Computed values

1. tetragonal LaPt₂ZnSi [P4/nmm]: SG4 density of states within about 0.4 eV of the Fermi level 0.689 states/eV per atom
2. TiMo3Ga2C2 [P3m1], neutral Ga-on-Mo antisite (site 3 of 3), 32-atom cell: mBEEF density of states within about 0.4 eV of the Fermi level 0.463 states/eV per atom
3. rhombohedral VNb₂TaC₄ [R3̄m], point defect Ge(C) (next to 3 Nb and 3 Ta), 1 in 16: r2SCAN meta-GGA density of states within about 0.4 eV of the Fermi level 0.399 states/eV per atom
4. Ti₂SiAsTe₂, neutral point defect V(Si) in a sheet, 24-atom cell: DFT-LDA density of states within about 0.4 eV of the Fermi level 0.510 states/eV per atom
5. cubic TaCo₂Al [Fm3̄m], point defect As(Al), 1 in 8: r2SCAN meta-GGA density of states within about 0.4 eV of the Fermi level 0.150 states/eV per atom, spin polarisation near the Fermi level 96.09 %, net spin moment of the cell 18 μB, largest spin moment on one atom 1.266 μB
6. HfWAs2 [Pmc21]: LAK density of states within about 0.4 eV of the Fermi level 0.338 states/eV per atom
7. hexagonal HfPdNiAl [P6₃mc]: HSE06 hybrid DFT density of states within about 0.4 eV of the Fermi level 0.420 states/eV per atom
8. tetragonal Rh₂InSi [P4/mmm]: r2SCAN meta-GGA density of states within about 0.4 eV of the Fermi level 0.297 states/eV per atom
9. dhcp FeH [P63/mmc]: rev-vdW-DF2 density of states within about 0.4 eV of the Fermi level 0.618 states/eV per atom, spin polarisation near the Fermi level -38.98 %, largest spin moment on one atom 2.163 μB
10. La2CeIn2 [Immm]: PBEsol+SOC density of states within about 0.4 eV of the Fermi level 2.492 states/eV per atom, largest spin moment on one atom 0.661 μB, largest orbital moment on one atom, in size 0.683 μB
11. tetragonal HfMn₂Pt₉ [P4/mmm], neutral point defect V(Pt) (site 4 of 4), 24-atom cell: r2SCAN+rVV10 density of states within about 0.4 eV of the Fermi level 0.631 states/eV per atom, spin polarisation near the Fermi level 15.99 %, net spin moment of the cell 18.13 μB, largest spin moment on one atom 4.210 μB
12. monoclinic Ba₂CuAgF₁₂ [C2/m]: DFT (PBEsol) density of states within about 0.4 eV of the Fermi level 0.522 states/eV per atom, energy of mixing from BaAgF6 and BaCuF6 in the C2/m structure 7.143 meV/atom
13. tetragonal La₈Sb₅Te [I4̄]: MVS density of states within about 0.4 eV of the Fermi level 0.922 states/eV per atom
14. hexagonal AlB₂ [P6/mmm], point defect P(B), 1 in 48: OFR2 density of states within about 0.4 eV of the Fermi level 0.134 states/eV per atom
15. padmaite (PdBiSe): HISS density of states within about 0.4 eV of the Fermi level 0.317 states/eV per atom
16. trigonal Sc₃Zn₂Ga [P3̄m1], neutral point defect Zn(Ga), 36-atom cell: optPBE-vdW density of states within about 0.4 eV of the Fermi level 0.769 states/eV per atom
17. triclinic HfTa₂Pt₂S₁₀ [P1̄], neutral point defect Hfᵢ, 30-atom cell: r2SCAN+D3(BJ) density of states within about 0.4 eV of the Fermi level 0.259 states/eV per atom
18. hexagonal Sr₃Ca₂Al₅Sn [P6̄m2]: revTPSS density of states within about 0.4 eV of the Fermi level 0.442 states/eV per atom
19. tetragonal Pt₁₂Co₂Ni [I4/m]: DFT (PBEsol) density of states within about 0.4 eV of the Fermi level 1.384 states/eV per atom, spin polarisation near the Fermi level -24.86 %, largest spin moment on one atom 1.961 μB, energy of mixing from Pt4Ni and Pt4Co in the I4/m structure 0.296 meV/atom
20. cubic VMnRuCo [F4̄3m], point defect Cu(Mn), 1 in 8: DFT (PBEsol) density of states within about 0.4 eV of the Fermi level 0.831 states/eV per atom, spin polarisation near the Fermi level 37.62 %, net spin moment of the cell 32.85 μB, largest spin moment on one atom 3.051 μB
21. WRh3 [P63/mmc], Re substituting for W, 25% Re: TM density of states within about 0.4 eV of the Fermi level 0.782 states/eV per atom
22. Ag6Cu [I4/mmm], neutral Ag vacancy (site 2 of 3), 35-atom cell: SOGGA11 density of states within about 0.4 eV of the Fermi level 0.275 states/eV per atom
23. tetragonal Zr₂AgIn [P4/mmm], neutral point defect V(Zr), 32-atom cell: HSEsol density of states within about 0.4 eV of the Fermi level 0.638 states/eV per atom
24. AgInSeTe [R3m], As substituting for Te, 1 in 7: vdW-DF-cx density of states within about 0.4 eV of the Fermi level 0.279 states/eV per atom
25. tetragonal MgAu₅Cu₄ [P4/mmm]: r2SCAN+SOC density of states within about 0.4 eV of the Fermi level 0.282 states/eV per atom
26. tetragonal ordered ZrPdAgIn₀.₅Al₀.₅ [P4̄m2], neutral point defect V(Al), 32-atom cell: HSE06 hybrid DFT density of states within about 0.4 eV of the Fermi level 0.365 states/eV per atom
27. tetragonal TaV₃Mn₂Os₂ [I4mm]: DFT (PBEsol) density of states within about 0.4 eV of the Fermi level 1.048 states/eV per atom, energy of mixing from Ta2MnOs and V2MnOs in the P4/mmm structure 31.17 meV/atom
28. Pt2GeBi [Pbcm]: SG4 density of states within about 0.4 eV of the Fermi level 0.456 states/eV per atom
29. monoclinic MgCu₈In₃ [Cm], point defect Cd(In) (next to 12 Cu, 1 In and 3 Mg), 1 in 9: HISS density of states within about 0.4 eV of the Fermi level 0.294 states/eV per atom
30. Sc3Ru2Ga [P4/mmm]: DFT (PBEsol) density of states within about 0.4 eV of the Fermi level 0.493 states/eV per atom, shear modulus (Hill average) 60.35 GPa, Young's modulus (Hill average) 156.3 GPa, elastic constant C11 224.3 GPa, elastic constant C12 78.66 GPa, elastic constant C13 90.77 GPa
31. rhombohedral Ca₂MgAl₃ [R3̄m]: HSE03 density of states within about 0.4 eV of the Fermi level 0.479 states/eV per atom
32. cubic Co₁₁Si₅ [Pm3̄m]: SCAN+rVV10 density of states within about 0.4 eV of the Fermi level 0.483 states/eV per atom, spin polarisation near the Fermi level -21.00 %, largest spin moment on one atom 1.608 μB